- LaRh3Zn2 (space group #191): r2SCAN lowest plasma frequency ω_p along any direction 3.45 eV, ħω_p (largest principal component) 5.55 eV, ω_p (E ∥ a) 3.45 eV, ω_p,b 3.45 eV, ħω_p,c 5.55 eV, v_F (rms) 5.01 10⁵ m/s
- Fe3Ga4 (space group #12): r2SCAN lowest plasma frequency ω_p along any direction 1.25 eV, ħω_p (largest principal component) 1.71 eV, ω_p (E ∥ a) 1.49 eV, ω_p,b 1.71 eV, ħω_p,c 1.25 eV, v_F (rms) 1.79 10⁵ m/s
- Pd3S2 (space group R32): r2SCAN lowest plasma frequency ω_p along any direction 3.14 eV, ħω_p (largest principal component) 3.33 eV, v_F (rms) 4.36 10⁵ m/s, resistivity scaling figure of merit ρ_0 × λ 22.2 10⁻¹⁶ Ω m², ρλ along the best axis 21.5 10⁻¹⁶ Ω m², resistivity × electron MFP, worst axis 22.6 10⁻¹⁶ Ω m²
- Sc4SbTe3 (space group #139): r²SCAN+D4 lowest plasma frequency ω_p along any direction 2.55 eV, ħω_p (largest principal component) 4.61 eV, ω_p (E ∥ a) 4.61 eV, ω_p,b 4.61 eV, ħω_p,c 2.55 eV, v_F (rms) 5.32 10⁵ m/s
- La2GaAs (space group Cmcm): r2SCAN lowest plasma frequency ω_p along any direction 0.59 eV, ħω_p (largest principal component) 2.75 eV, ω_p (E ∥ a) 2.45 eV, ω_p,b 0.59 eV, ħω_p,c 2.75 eV, v_F (rms) 3.34 10⁵ m/s
- Sr4Te3 (space group #166): r2SCAN lowest plasma frequency ω_p along any direction 0.62 eV, ħω_p (largest principal component) 1.32 eV, ω_p (E ∥ a) 1.32 eV, ω_p,b 1.32 eV, ħω_p,c 0.62 eV, v_F (rms) 3.40 10⁵ m/s
- Pt2B (space group #194): r2SCAN lowest plasma frequency ω_p along any direction 5.65 eV, ħω_p (largest principal component) 6.19 eV, v_F (rms) 5.41 10⁵ m/s, resistivity scaling figure of merit ρ_0 × λ 8.7 10⁻¹⁶ Ω m², ρλ along the best axis 8.1 10⁻¹⁶ Ω m², resistivity × electron MFP, worst axis 10.2 10⁻¹⁶ Ω m²
- FeCo6 (space group #12): r2SCAN lowest plasma frequency ω_p along any direction 7.39 eV, ħω_p (largest principal component) 7.56 eV, ω_p (E ∥ a) 7.56 eV, ω_p,b 7.39 eV, ħω_p,c 7.44 eV, v_F (rms) 5.23 10⁵ m/s
- NiAs-type TiSb (space group P63/mmc): r2SCAN lowest plasma frequency ω_p along any direction 2.08 eV, ħω_p (largest principal component) 3.98 eV, ω_p (E ∥ a) 2.08 eV, ω_p,b 2.08 eV, ħω_p,c 3.98 eV, v_F (rms) 2.80 10⁵ m/s
- Li6Sr5 (space group #65): r2SCAN lowest plasma frequency ω_p along any direction 3.42 eV, ħω_p (largest principal component) 4.31 eV, ω_p (E ∥ a) 4.31 eV, ω_p,b 3.49 eV, ħω_p,c 3.42 eV, v_F (rms) 5.25 10⁵ m/s
- Ti6ON5 (space group C2/m): r2SCAN lowest plasma frequency ω_p along any direction 4.04 eV, ħω_p (largest principal component) 5.27 eV, ω_p (E ∥ a) 5.17 eV, ω_p,b 5.27 eV, ħω_p,c 4.22 eV, v_F (rms) 4.15 10⁵ m/s
- Ti3MoAl2 (space group #164): r2SCAN lowest plasma frequency ω_p along any direction 1.59 eV, ħω_p (largest principal component) 1.63 eV, ω_p (E ∥ a) 1.63 eV, ω_p,b 1.63 eV, ħω_p,c 1.59 eV, v_F (rms) 2.10 10⁵ m/s
- Zr3Si (space group #86): r2SCAN lowest plasma frequency ω_p along any direction 1.38 eV, ħω_p (largest principal component) 1.72 eV, ω_p (E ∥ a) 1.38 eV, ω_p,b 1.38 eV, ħω_p,c 1.72 eV, v_F (rms) 1.29 10⁵ m/s
- ZrNbN (space group #129): r2SCAN lowest plasma frequency ω_p along any direction 4.09 eV, ħω_p (largest principal component) 5.19 eV, ω_p (E ∥ a) 5.19 eV, ω_p,b 5.19 eV, ħω_p,c 4.09 eV, v_F (rms) 5.50 10⁵ m/s
- Co6Si2B (space group #189): r2SCAN lowest plasma frequency ω_p along any direction 0.81 eV, ħω_p (largest principal component) 3.58 eV, ω_p (E ∥ a) 0.81 eV, ω_p,b 0.81 eV, ħω_p,c 3.58 eV, v_F (rms) 1.91 10⁵ m/s
- ZrNiIn (space group P-62m): r2SCAN lowest plasma frequency ω_p along any direction 0.70 eV, ħω_p (largest principal component) 4.32 eV, ω_p (E ∥ a) 0.70 eV, ω_p,b 0.70 eV, ħω_p,c 4.32 eV, v_F (rms) 3.74 10⁵ m/s